Simulation summary

r2SCAN run on InSnCu2Au2 (space group I4mm) finished: volume = 17.9 Å³/atom
SCAN+rVV10 run on ScRhPtAu (space group Pmmm) finished: volume = 15.5 Å³/atom
r2SCAN run on VGa3O7 (space group R3m), (11-20) biaxial strain, ε = +2% finished: volume = 12.1 Å³/atom
r2SCAN run on BeMg3H4F4 (space group C2) finished: volume = 18.3 Å³/atom
HSE06 run on Rb2AcLaSe4 (space group P2/m) finished: volume = 35.5 Å³/atom
PET-OMat-S (machine-learned potential) run on Cu2NiSr (space group R3m) finished: volume = 19.4 Å³/atom
r²SCAN-L run on InAgGeSe4 (space group I-4), +0.5% [001] uniaxial strain finished: volume = 26.9 Å³/atom
r²SCAN+SOC run on TaTiC (space group I41md) finished: volume = 13.4 Å³/atom
PET-OMat-S (machine-learned potential) run on SnAlPt5 (space group P4/mmm) finished: volume = 17.1 Å³/atom
PET-OMAD-S+D3(BJ) (machine-learned potential) run on GeCl3 (space group R-3) finished: volume = 28.3 Å³/atom
BEEF-vdW run on PdPtZn10 (space group C2/m) finished: volume = 14.9 Å³/atom
r2SCAN run on SrMgPO4F (space group C2/c) finished: volume = 12.2 Å³/atom